hexagonal lithium antimonide by PET-OMAD-S (machine-learned potential) => formation enthalpy -0.6 eV/atom
Cu3AgBr4 (space group Pm-3m) by PET-OMAD-S (machine-learned potential) => formation enthalpy -0.2 eV/atom
Al3N2P (space group P3m1, trigonal) by PET-OMAD-S (machine-learned potential) => formation enthalpy -0.9 eV/atom
purple plague (AuAl2) (space group Fm-3m, cubic) by PBE+D3 => formation enthalpy -0.5 eV/atom [measured: formation enthalpy -30.2 kcal/mol, or -0.437 eV/atom (298 K)]
B2NP (space group P3m1, trigonal) by DFT-PBEsol => formation enthalpy -0.3 eV/atom
aluminum indium nitride Al2InN3 (space group P-3m1, trigonal) by PET-MAD-S 1.6 (machine-learned potential) => formation enthalpy -0.8 eV/atom
2H-silver gallium oxide (space group P6_3/mmc, hexagonal) by DFT-PBEsol => formation enthalpy -1.3 eV/atom
Pd-Pt compound PdPt3 (space group Pm-3m, cubic) by DFT-r2SCAN => formation enthalpy 0.0 eV/atom
TiWRuC (space group P-6m2) by LAK (remark: doubtful: it includes the strain energy of another functional's geometry) => formation enthalpy -0.4 eV/atom
monoclinic sodium azide by DFT-PBEsol => formation enthalpy -0.2 eV/atom [measured: NaN3 (R-3m): formation enthalpy 21.7 kJ/mol (298.15 K)]
PSb3Sc4 (space group Pm-3m, cubic) by PET-OMAD-S (machine-learned potential) => formation enthalpy -1.0 eV/atom
Ru2AlSi (space group P4/mmm), 1 + 1 superlattice by optB86b-vdW => formation enthalpy -0.7 eV/atom